Calculated properties

Compound  Theory  Chemical potential for surface clearing [eV]  Average surface stress [N/m]  Distance to the nearest phase boundary [eV]  Energy of segregation [eV]
Ge in −4% strained Si(001) in the presence of Bi (Δμ = −0.48 eV)  Ours   (r2SCAN)  -0.843  -1.72  0.082  -0.101